First-principles data

- La3Ag2Zn2Si4 in #71: DFT (r2SCAN) average QTAIM charge of La 1.53 e, average QTAIM charge of Ag -0.82 e, average QTAIM charge of Zn 0.01 e, average QTAIM charge of Si -0.75 e